* cubic YbPd<sub>3</sub>B [No. 221]: r2SCAN meta-GGA net moment 0.00 μB per atom
* orthorhombic Li<sub>2</sub>BeSiS<sub>4</sub> [No. 31]: r2SCAN meta-GGA net moment 0.00 μB per atom
* tetragonal Li<sub>5</sub>Au<sub>5</sub>Zn<sub>6</sub>In<sub>4</sub> [No. 82]: r2SCAN meta-GGA net moment 0.00 μB per atom
* cubic KCuO<sub>3</sub> [No. 221]: r2SCAN meta-GGA net moment 0.41 μB per atom
* tetragonal Ni<sub>3</sub>Pt<sub>3</sub>SnTe<sub>2</sub> [No. 107]: r2SCAN meta-GGA net moment 0.00 μB per atom
* trigonal Ti<sub>2</sub>CH<sub>2</sub> [No. 164]: r²SCAN+rVV10 net moment 0.00 μB per atom
* CsB3O5 [P41212]: r2SCAN meta-GGA net moment 0.00 μB per atom
* ThHfN2F2 [P21]: HSE06 hybrid DFT net moment 0.00 μB per atom
* orthorhombic Sr<sub>2</sub>Mg<sub>3</sub>PdZn<sub>4</sub> [No. 25]: GGA-PBEsol net moment 0.00 μB per atom
* Ra2AuTl [Pmma]: GGA-PBEsol net moment 0.00 μB per atom
* hexagonal Ba<sub>2</sub>SbI [No. 194]: r²SCAN+rVV10 net moment 0.00 μB per atom
* orthorhombic CsRbPdP<sub>2</sub> [No. 63]: r²SCAN+rVV10 net moment 0.00 μB per atom
* trigonal ZrSeS [No. 164]: r²SCAN+rVV10 net moment 0.00 μB per atom
* orthorhombic Y<sub>2</sub>CoRuGa [No. 44]: r2SCAN meta-GGA net moment 0.30 μB per atom
* tetragonal CePdN [No. 129]: r2SCAN meta-GGA net moment 0.00 μB per atom
* orthorhombic Cs<sub>2</sub>S<sub>3</sub> [No. 36]: r²SCAN+rVV10 net moment 0.00 μB per atom